DFT results

* CuNiLaNaAs₂ (P-6m2), +1.6% biaxial strain in the (0001) plane: r2SCAN+SOC average DOS within approximately ±0.4 eV of the Fermi level 0.548 states/eV per atom
* ScYLa₂O₆ (P-6m2), -1% uniaxial strain along [0001]: PET-OMat-S (machine-learned potential) average volume per atom 20 Å³ per atom
* GaZnCd₄N₂ (P-6m2): vdW-DF-cx calculated E_gap 0.0 eV
* NiYSb (F-43m): GW (G0W0 from PBE) calculated lowest direct bandgap 1.604 eV
* SnRh₂Np₂ (P4/mbm), +3% uniaxial strain along [001]: TASK average DOS within approximately ±0.2 eV of the Fermi level 0.820 states/eV per atom, spin polarization around the Fermi energy 57.89 %, maximum spin magnetic moment on a single atom 3.823 μB
* Hf2Zr2CN3 (P3m1): optB88-vdW (remark: doubtful: it includes the strain energy of another functional's geometry) E_form -1.8 eV/atom
* Rh3Zn (Imm2), +1.5% biaxial strain in the (100) plane: PET-MAD-S 1.6 (machine-learned potential) energy relative to the unstrained structure 7.474 meV/atom, mean biaxial stress (tension positive) 5.738 GPa
* InGa5P2Sb4 (P3m1): r2SCAN meta-GGA average volume per atom 27 Å³ per atom